Computed values

Formula, Case, Method, Remark, Result
amorphous HfO2 with 6.7 OH/nm², "reaction O-[C3H9Si]* + InMe3 → O-InMe2* + [C3H9Si]Me (InMe3 = trimethylindium) at a full inhibitor layer of (dimethylamino)trimethylsilane (bound by SiMe3(NMe2) + H* → SiC3H9* + C2H7N; 2.5 per nm²), less one molecule per cell,, slab cell with a surface area of 1.19 nm²", rev-vdW-DF2//r2SCAN+rVV10, not checked against measurements; one patch of a glass that a learned potential made, "apparent activation energy relative to the separated reactants 1.36 eV; activation energy from the adsorbed state 2.28 eV; reaction energy to the adsorbed products, relative to the separated reactants -0.18 eV; reaction energy including product desorption, relative to the separated reactants 0.23 eV"
bare TiN(100), "reaction [C3H7O]* + Ru(tmm)(CO)3 → [C3H7O]Ru(tmm)(CO)2* + CO (Ru(tmm)(CO)3 = tricarbonyl(trimethylenemethane)ruthenium) at a full inhibitor layer of isopropanol (bound by iPrOH → C3H7O* + ½ H2; 5.0 per nm²), less one molecule per cell,, 1.78 nm² cell, gas at 10 Pa", transition-state theory on rev-vdW-DF2//r2SCAN+rVV10, "not checked against measurements; from a constrained structure, not a true saddle; its electronic state is in doubt; other bonds change too; the final products' energy is unknown; with estimated vibrations", "log10(r_net / s⁻¹) per site at 150 °C, competing reactions neglected -42.3; log10(r_net / s⁻¹) per site at 250 °C, competing reactions neglected -34.7; log10(r_net / s⁻¹) per site at 350 °C, competing reactions neglected -29.5"
bare W(110) slab, "reaction ZrCp(NMe2)3 → C11H22N3Zr* + H* (by C-H scission; ZrCp(NMe2)3 = (cyclopentadienyl)tris(dimethylamido)zirconium) at a full inhibitor layer of (dimethylamino)trimethylsilane (bound by SiMe3(NMe2) → SiC5H14N* + ½ H2; 2.0 per nm²), 1.48 nm² surface unit cell, gas-phase pressure of 10 Pa", transition-state theory on r2SCAN+rVV10, not checked against measurements; with estimated vibrations, "activation energy for reaction out of the adsorbed state from the Arrhenius equation at 250 °C 1.29 eV; log10 A (s⁻¹), reaction from the adsorbed state, 250 °C 8.0; lg(k/s⁻¹) for the reaction starting from the adsorbed state, 250 °C -4.4; log10 of the fraction of impinging molecules that react at 250 °C -17.1"
amorphous SiO2 with 4.1 OH/nm², "reaction O-[C3H9Si]* + GaMe3 → O-GaMe2* + [C3H9Si]Me (GaMe3 = trimethylgallium) at a full inhibitor layer of (dimethylamino)trimethylsilane (bound by SiMe3(NMe2) + H* → SiC3H9* + C2H7N; 2.8 per nm²), less one molecule per cell,, slab cell with a surface area of 1.45 nm²", optB88-vdW//r2SCAN+rVV10, not checked against measurements; one patch of a glass that a learned potential made; the slab has a lower form, apparent activation energy relative to the separated reactants 1.52 eV; activation energy from the adsorbed state 2.22 eV
bare Cu(111) slab, "reaction [C6H6N]* + HfCp2Me2 → Me* + [C6H6N]Hf(C5H5)2Me (HfCp2Me2 = bis(cyclopentadienyl)dimethylhafnium) at a full inhibitor layer of aniline (bound by aniline → C6H6N* + ½ H2; 5.4 per nm²), 1.48 nm² surface unit cell, gas-phase pressure of 10 Pa", transition-state theory on r2SCAN+rVV10, "not checked against measurements; a higher saddle may lie on the way; a surface atom is drawn up, over an unknown barrier; an inhibitor lifts off the surface, over an unknown barrier; from a constrained structure, not a true saddle; includes a rearrangement of the surface; the top may be a constrained point on the way into the layer; with estimated vibrations", "log10(r_net / s⁻¹) per site at 150 °C, competing reactions neglected -22.8; log10(r_net / s⁻¹) per site at 250 °C, competing reactions neglected -18.8; log10(r_net / s⁻¹) per site at 350 °C, competing reactions neglected -16.1"
bare Ru(0001) slab, "reaction HfCl4 → HfCl3* + Cl* at a full inhibitor layer of CF3C2H4SH (bound by CF3C2H4SH → C3H4SF3* + ½ H2; 5.7 per nm²), 1.57 nm² surface unit cell, gas-phase pressure of 10 Pa", transition-state theory on rev-vdW-DF2//r2SCAN+rVV10, "not checked against measurements; an inhibitor lifts off the surface, over an unknown barrier; from a constrained structure, not a true saddle; includes a rearrangement of the surface; the inhibitors move aside, over an unknown barrier; the top may be a constrained point on the way into the layer; with estimated vibrations", "lg(k/s⁻¹) for the reaction starting from the adsorbed state, 250 °C -19.1"